DFT results

compound; symmetry; case; method; remark; result
In2AlAs3(001); #119; terminated by half a plane of In, with As and In beneath, from the bulk band edges; HSE06; -; EA 3.71 eV
Cu2MoTe4; #121; -; r2SCAN+rVV10; -; "electron affinity of the monolayer 4.28 eV; layer height h from lowest to highest nucleus 3.10 Å; relaxation strain of the exfoliated layer 0.3 %; basal spacing of the crystal 5.88 Å; shortest interatomic distance between layers 3.97 Å"
MnCu3; #221; neutral vacancy on the manganese sublattice, Mn-rich chemical potentials; r2SCAN; -; "E_f (unrelaxed) 1.50 eV; ΔM_net 4.3 μB"
zinc-blende AlAs; -; Si_i diffusion, q=0; RPA+ on r2SCAN's orbitals; "At the highest saddle the closed shell isn't the lowest electronic state; If the spin changes on the way, to 2 unpaired electrons, the barrier in r2SCAN could be as low as 0.52 eV; r2SCAN's gap at that k-point is only 0.19 eV in one structure, and the RPA is unsure at small gaps"; E_m (3D) 0.57 eV
NdZnAsO(102); #129; ZnO-terminated, with As beneath, from the bulk band edges; r2SCAN; 4f levels left out; EA 2.88 eV
zinc-blende ZnTe; #216; Fe_i diffusion, q=0, unpaired electrons: 2; HSE06; "The search reached its limit of time before it had tried every likely hop, so a lower path is likelier than usual; By HSE06's final energies the form with 4 unpaired electrons is 0.06 eV lower, but its own barrier failed a test"; E_m (3D) 0.72 eV
Cu2MgSnTe4(110); #121; Cu2Te2-terminated, with MgSnTe2 beneath, from the bulk band edges; HSE06; -; EA 4.81 eV
SrHg2O2Cl2; #14; vacancy on the strontium sublattice; r2SCAN with HSE06 band edges; further charges may be stable; "(2+/0) level relative to the valence band maximum 0.93 eV; (2+/0) level's depth below the conduction band minimum 2.15 eV; (-/2-) level relative to the valence band maximum 1.43 eV; (-/2-) level's depth below the conduction band minimum 1.65 eV"
Cu2NiF5(100); #63; Cu2NiF5-terminated, with Cu2NiF5 beneath; r2SCAN; -; "perpendicular relaxation of the outermost copper atoms away from the slab's central plane 0.02 Å; perpendicular relaxation of the outermost nickel atoms away from the slab's central plane -0.06 Å"
Ac3Si2S8I; C2/c; Ac vacancy, site 8f at 0.2 0.38 0.68; DD-RSH-CAM; -; "(-/3-) level relative to the valence band maximum 1.93 eV; (-/3-) level's depth below the conduction band minimum 2.68 eV"
Ga2TeSe2; #109; vacancy on the selenium sublattice; r2SCAN+rVV10 with HSE06 band edges; -; "ZPL (h⁺ capture at q = -1) 1.64 eV; lattice relaxation energy for hole capture by the -1 charge state 0.65 eV; avg. phonon energy (h⁺ capture at q = -1) 13 meV; lower-bound estimate of the Huang–Rhys parameter S for hole trapping in charge state -1 49.6; classical barrier for nonradiative hole capture in charge state -1 0.37 eV; vertical emission energy for radiative hole capture by the -1 state 0.99 eV"
La2Ti2SiO9; #12; nitrogen on the oxygen site, lattice site 4i, frac. coords [0.47, 0, 0.81]; r2SCAN with HSE06 band edges; -; "(3+/2+) level relative to the valence band maximum 1.43 eV; (3+/2+) level's depth below the conduction band minimum 2.82 eV"